MACE-MPA-0 (machine-learned potential) run on LiCaCl₃ [R3c] finished: shear modulus (Hill average) = 10.57 GPa, Young's modulus (Hill average) = 24.72 GPa, elastic constant C11 = 33.49 GPa, elastic constant C12 = 9.06 GPa, elastic constant C13 = 3.03 GPa, elastic constant C33 = 20.30 GPa